compound, space group, case, theory, remark, effective mass of electrons [m_0]
tetragonal InSc₂AlN₄, "P4̄m2, #115", -, PBE, -, 0.30
Ge4S2TeSe, Pm, -, LDA, doubtful, 0.25
SnGePCl, -, sheet, LAK, "doubtful: the k-points may have missed a band edge, or a crossing of bands", 0.83
Rb2PdF6, Fm-3m, -, LDA, -, 1.86
trigonal MgCd₂ZnS₄, "P3m1, #156", "uniaxial strain ∥ [11̄00]: +2%, transverse dimensions constant", mBJ, -, 0.29
orthorhombic ordered InSe₀.₅S₀.₅, "Pmn2₁, #31", -, PBE, -, 0.35
cubic SrZrO₃, "Pm3̄m, #221", -, LDA, -, 0.47
tetragonal Cu₂ZnHfS₄, "I4̄, #82", uniaxial strain ∥ [110]: -1%, PBEsol, -, 0.56
monoclinic YGa₂AlP₄, "Pm, #6", -, AM05, -, 0.12
rhombohedral ordered Mg₀.₅Zn₀.₅O, "R3̄m, #166", uniaxial strain ∥ [0001]: +2.4%, r2SCAN, -, 0.28
monoclinic Ag₂GaAlO₄, "C2/m, #12", -, RPBE, doubtful: the gap is so narrow that the bands may be inverted, 0.21
NaHSO4, P21/c, +1.2% shear strain between [100] and [010], SCAN, -, 0.54
tetragonal PbLaScO₄, "I4mm, #107", uniaxial strain ∥ [001]: +3%, PBEsol, -, 0.42
TaSbO5, Pm, -, PBE, -, 0.46
K2RbBiCl6, Fm-3m, at 1.5 GPa, LDA, -, 0.56
monoclinic W₃MoSe₄Te₃S, "Pm, #6", shear strain of +2.25% between the [100] and [010] directions, LDA, doubtful, 0.44